DFT results

Within r2SCAN, Be2 Ge1 O4 [I-42d] is found to have a bulk modulus of 186 GPa.